formula, symmetry, method, result
ordered Sn0.5Si0.5O2, C2221, GGA-PBEsol, Hill-averaged shear modulus GH 15.81 GPa; Young's modulus (Voigt–Reuss–Hill average) 30.55 GPa
CdHgIn2Al2O8, Pm, MACE-MPA-0 (machine-learned potential), Hill-averaged shear modulus GH 36.51 GPa; Young's modulus (Voigt–Reuss–Hill average) 100.8 GPa; highest phonon frequency at q = 0 for the cell used in the calculation 625.4 1/cm; excess enthalpy over a mechanical mixture of R3m HgInAlO4 and R3m CdInAlO4 -0.243 meV/atom; Poisson's ratio (Voigt–Reuss–Hill average) 0.380; polycrystalline longitudinal elastic wave velocity vl 5.305 km s⁻¹